First-principles data

hafnium platinum nitride Hf3PtN (Pm-3m, no. 221); DFT-PBE; total magnetic moment per atom: 0.00 μ_B/atom
titanium vanadium tin boride Ti2VSnB4 (P-6m2, no. 187); DFT-r2SCAN; total magnetic moment per atom: 0.00 μ_B/atom
Se2S (C2); r2SCAN+rVV10; total magnetic moment per atom: 0.00 μ_B/atom
lithium lead fluoride LiPbF3 (R-3, no. 148); rev-vdW-DF2; total magnetic moment per atom: 0.00 μ_B/atom
Li2Ba2Ir2O9 (P-3m1); DFT-r2SCAN; total magnetic moment per atom: 0.00 μ_B/atom
intermetallic MnRhSn (P6_3/mmc, no. 194); DFT-r2SCAN; total magnetic moment per atom: 1.37 μ_B/atom
CuInO(AsO4) (C2/c, no. 15); DFT-r2SCAN; total magnetic moment per atom: 0.00 μ_B/atom
rubidium oxide Rb2O2 (Immm, no. 71); r2SCAN+rVV10; total magnetic moment per atom: 0.00 μ_B/atom
Ca4Se3Cl2 (C2/m, no. 12); r2SCAN+rVV10; total magnetic moment per atom: 0.00 μ_B/atom
Sr2RhSbO6 (P2_1/c, no. 14); r2SCAN+rVV10; total magnetic moment per atom: 0.00 μ_B/atom
LiTbMgHg4 (I-4m2); DFT-r2SCAN (remark: 4f moments left out); total magnetic moment per atom: 0.00 μ_B/atom
thallium hafnium fluoride Tl2HfF6 (C2/c, no. 15); r2SCAN+rVV10; total magnetic moment per atom: 0.00 μ_B/atom
intermetallic HfVW (Imma, no. 74); DFT-PBE; total magnetic moment per atom: 0.00 μ_B/atom
NH4SbCl6 (C2/c, no. 15); r2SCAN+D4; total magnetic moment per atom: 0.00 μ_B/atom
tantalum cobalt boride Ta3CoB2 (Amm2, no. 38); DFT-r2SCAN; total magnetic moment per atom: 0.00 μ_B/atom
strontium yttrium uranium oxide Sr2YUO6 (P2_1/c, no. 14); r2SCAN+U (remark: the magnetic order is undecided); total magnetic moment per atom: 0.10 μ_B/atom